Simulation summary

When Zr₂CO in #166 is calculated with DFT-LDA, the cell volume per atom is 12.2 Å³/atom. When Li2SrPbAs2 in P-3m1 is calculated with TASK, the energy at which optical absorption first reaches 10 per micrometre is 2.028 eV, the optical reflectance for 589 nm light is 44.59 %, the index of refraction n for 589 nm light is 4.915, the absorption index k at 589 nm is 0.700, the index of refraction n for 193 nm light is 1.320 and the absorption index k at 193 nm is 1.413. When Zn2P in C2/m is calculated with GGA-PBEsol, the cell volume per atom is 15.5 Å³/atom. We ran r²SCAN on K2AuLiS2 in C2/m and found that its average distance from the Li site to its 2 nearest neighbors is 2.280 Å. When Sr₂InO₄ in #139 is calculated with WC, the cell volume per atom is 15.4 Å³/atom. When Ge3Si5 in R3m (-1.6% uniaxial strain along [0001]) is calculated with HSE, the lattice constant a is 3.917 Å, the c is 37.67 Å, the ρ_calc is 3.566 g/cm^3, the nearest-neighbor distance averaged over all atoms is 2.367 Å, the shortest Si nearest-neighbour distance is 2.332 Å and the maximum distance from Si to its first-shell neighbors is 2.393 Å. When Sr2IrPtIn4 in Amm2 is calculated with PET-OMat-S (machine-learned potential), the wavenumber of the lowest-lying optical phonon at the Brillouin zone centre (negative if imaginary) is 62.42 cm^-1. We ran rVV10 on hafnium ditelluride in #186 ((0001)-plane biaxial strain: +1%) and found that its cell volume per atom is 32.3 Å³/atom. We ran HSE on Ni2AuAg in Fm-3m (remark: doubtful) and found that its cell volume per atom is 14.2 Å³/atom. We ran GGA-PBEsol on MgCd₂O₃ in #164 ((0001)-plane biaxial strain: -1.5%) (remark: without LO-TO splitting) and found that its highest optical phonon frequency at Γ is 510 cm^-1. When CuGa₂AsS₂ in #119 (+2% strain along [100], no Poisson relaxation) is calculated with GGA-PBEsol, the wavenumber of the lowest-lying optical phonon at the Brillouin zone centre (negative if imaginary) is 69.81 cm^-1. We ran vdW-DF2 on aluminum antimonate in #152 and found that its cell volume per atom is 16.2 Å³/atom. When IrRhPt₁₀ in #139 is calculated with DFT-LDA, the density of states N(E) averaged over approximately EF ± 0.4 eV is 1.485 states/eV per atom. When Sr₆SeSTe₄ in #12 is calculated with r²SCAN, the heat of formation is -2.15 eV per atom. We ran r2SCAN+rVV10 on Ge₃La₂S₆ in #160 and found that its density of states N(E) averaged over approximately EF ± 0.4 eV is 0.259 states/eV per atom. We ran PET-OMAD-S (machine-learned potential) on La₂Al₃C in #44 (remark: without LO-TO splitting) and found that its highest optical phonon frequency at Γ is 625 cm^-1. We ran HSE06+D3(BJ) on ordered Hf₀.₅Ti₀.₅Te₃ in #6 and found that its density of states N(E) averaged over approximately EF ± 0.2 eV is 0.202 states/eV per atom. When ordered Si₁.₅Ge₁.₅N₄ in #166 is calculated with GGA-PBEsol, the effective mass of electrons is 0.37 m_e. When LaNi2Si2 in I4/mmm is calculated with PET-OMAD-S (machine-learned potential), the Voigt–Reuss–Hill shear modulus is 58.04 GPa, the E_VRH is 149.6 GPa, the C11 is 205.2 GPa, the C12 is 74.70 GPa, the C13 is 89.68 GPa and the C33 is 150.6 GPa. When Cs₂RbI₃ in #164 (in the unit cell of Cs₂RbBr₃) is calculated with r²SCAN, the calculated Eg is 4.57 eV. We ran r2SCANh on BaB₂ZrO₆ in #148 and found that its calculated smallest direct gap is 5.833 eV. We ran optB88-vdW on Sr2CuZnO4 in P4/mmm (+1% biaxial strain in the (001) plane) and found that its density of states N(E) averaged over approximately EF ± 0.2 eV is 0.088 states/eV per atom. When Ca₂Al₂Se₅ in #164 ((0001)-plane biaxial strain: +1.5%) is calculated with MACE-MPA-0+D3(BJ) (machine-learned potential), the cell volume per atom is 26.3 Å³/atom. When Ti₂CoPb in #216 (in the unit cell of Ti₂CoAl) is calculated with GGA-PBEsol, the nearest-neighbor distance averaged over all atoms is 2.625 Å and the average distance from the Pb site to its 8 nearest neighbors is 2.625 Å. We ran r²SCAN on ordered CaHf₀.₅Zr₀.₅As₂ in #10 and found that its heat of formation is -1.39 eV per atom. When WSiO₄ in #109 is calculated with HSE, the cell volume per atom is 9.3 Å³/atom. We ran TM on TaWV₂S₈ in #25 ((010) plane strained biaxially by +2.4%, remaining dimensions unchanged) and found that its net spin moment is 0.18 Bohr magnetons per atom. When HfPt₃S₃Se₅ in #6 is calculated with rVV10, the cell volume per atom is 22.3 Å³/atom. Measurements on HfSe2 (P-3m1) at ambient pressure find a density of 7.46 g/cm³. We ran r2SCAN+D3(BJ) on hafnium diselenide in #166 (external pressure of 2 GPa) and found that its lattice constant a is 3.711 Å, its c is 18.36 Å, its ρ_calc is 7.654 g/cm^3, its nearest-neighbor distance averaged over all atoms is 2.649 Å, its shortest Hf nearest-neighbour distance is 2.649 Å and its maximum distance from Hf to its first-shell neighbors is 2.649 Å. We ran DD-RSH-CAM on Sr₂BiSbO₆ in #148 and found that its calculated smallest direct gap is 5.134 eV. We ran MACE-MPA-0 (machine-learned potential) on Bi₂Ge₂O₇ in #12 and found that its wavenumber of the lowest-lying optical phonon at the Brillouin zone centre (negative if imaginary) is 56.65 cm^-1. We ran GGA-PBEsol on TiMo2Zr6N3 in C2/m and found that its aggregate compressional wave velocity VP is 5.900 km/s, its vt (polycrystal) is 2.993 km/s and its Debye temperature derived from elastic moduli is 393.8 K.